According to r²SCAN, Pt2As in P6_3/mmc has a distance between the nearest platinum and arsenic atoms of 2.50 angstrom. According to HSE06, Cs2RbMnH6 in I4/mmm has a computed band-gap energy of 0.9 eV. At the r2SCAN+rVV10 level, K3Cu3Nb2Se8 in C2/c shows an occupation n_3p per K atom of 6.0, a DOS-weighted average of E − E_VBM over occupied K 3p states of -13.80 eV, an occupation n_3d per Cu atom of 9.7, a DOS-weighted average of E − E_VBM over occupied Cu 3d states of -2.07 eV, an occupation n_4d per Nb atom of 4.1 and an occupation n_4p per Se atom of 4.7. According to r2SCAN+rVV10, N2H20B12 in Fm-3 has an occupation n_2p per N atom of 4.2, a DOS-weighted average of E − E_VBM over occupied N 2p states of -7.44 eV, an occupation n_1s per H atom of 0.7, a DOS-weighted average of E − E_VBM over occupied H 1s states of -3.52 eV, an occupation n_2p per B atom of 2.4 and a DOS-weighted average of E − E_VBM over occupied B 2p states of -1.97 eV. According to r2SCAN+rVV10, CsCaTmBr6 in P312 has a volume per atom of 40 Å3/atom. At the r²SCAN level, Mn5KSe8 in C2/m shows a ρλ along the worst axis of 64.9 ×10⁻¹⁶ Ω m² and a degree of transport spin polarisation of 100 %. At the r2SCAN+rVV10 level, BiErK2Te4 in P2/m shows an energy spacing of the two uppermost valence bands of 0.00 eV. At the r2SCAN+SOC level, C5H5BClNO2 in P21/c shows a valence-band spin splitting of 0.00 meV, a spin-splitting coefficient α_VB of 0.00 eV Å, a CB spin splitting of 0.00 meV and a linear spin-splitting coefficient of the conduction band of 0.00 eV Å. At the r²SCAN level, In5Y4Ba in P4/mmm shows a real part of the dielectric function at 633 nm of -3.9 and an imaginary part of the relative permittivity at 633 nm of 24. At the r²SCAN level, Al2RhTa3C in Fd-3m shows an average Ta Bader charge of 1.06 e, an average Rh Bader charge of -3.57 e, an average Al Bader charge of 1.27 e and an average C Bader charge of -2.13 e. According to r²SCAN, Al2NiCo in P4/mmm has an average Co Bader charge of -2.12 e, an average Ni Bader charge of -1.77 e and an average Al Bader charge of 1.95 e. At the r²SCAN level, Rb3BiCd2O6 in C2/m shows a computed band-gap energy of 1.6 eV.